First-principles data

DFT (PBEsol) run on K3SbO4 in P-43n, -3% biaxial strain in the (001) plane finished: conduction-band effective mass = 0.49 mₑ
TASK run on Li2BaSiO4 in I-42m, +2% biaxial strain in the (100) plane finished: conduction-band effective mass = 0.79 mₑ
r2SCAN meta-GGA run on CdPb4S5 in I4/mmm, no. 139, [100] axis strained uniaxially by -1% finished: conduction-band effective mass = 0.26 mₑ
EV93 run on Na2SiSe3 in Cmc21, no. 36 finished: conduction-band effective mass = 0.96 mₑ
MS-B86bl run on Ru2As2TeSe in P-1, on the lattice of Fe2As2TeSe finished: conduction-band effective mass = 0.83 mₑ
r2SCAN meta-GGA run on Mg3Cd2ZnTe6 in P-4m2, no. 115 finished: conduction-band effective mass = 0.16 mₑ
r2SCAN meta-GGA run on barium nickel trioxide in P63mc, no. 186, +2% (10-10) biaxial strain, out-of-plane dimension fixed (remark: doubtful) finished: conduction-band effective mass = 1.66 mₑ
BEEF-vdW run on MgCd2SSe2 in P3m1, no. 156 (remark: doubtful: the gap is so narrow that the bands may be inverted) finished: conduction-band effective mass = 0.20 mₑ
GLLB-SC run on PbHgSSe in P3m1 finished: conduction-band effective mass = 0.23 mₑ
DFT (PBEsol) run on caesium lead triiodide in Cmcm, no. 63 (remark: doubtful) finished: conduction-band effective mass = 0.43 mₑ
MS1 run on Ag2GeS2Te in Imm2, no. 44 finished: conduction-band effective mass = 0.09 mₑ
r²SCAN+D3(BJ) run on Cl in Pbca, at 2 GPa finished: conduction-band effective mass = 1.24 mₑ
HSE06+D3(BJ) run on CH3SnNO in Pnma, no. 62 finished: conduction-band effective mass = 1.16 mₑ
DFT (PBEsol) run on pyrite platinum dinitride, biaxially strained by +0.8% in the (001) plane (remark: doubtful) finished: conduction-band effective mass = 0.68 mₑ
r2SCAN meta-GGA run on TlGaF6 in R-3, on the lattice of InGaF6 finished: conduction-band effective mass = 0.56 mₑ
r²SCAN+D3(BJ) run on ScHSSe in Cmc21, no. 36, biaxially strained by +3% in the (010) plane finished: conduction-band effective mass = 1.04 mₑ